Within HSE06, interstitial As at the Σ5 (310)[001] symmetric tilt grain boundary in diamond-cubic Si (in charge state 0, with 0.94 nm² of boundary area per solute atom) (remark: not checked against measurements) is found to have an E_seg at the most stable segregation site, relative to an interstitial site in bulk Si (negative if bound) of -1.53 eV.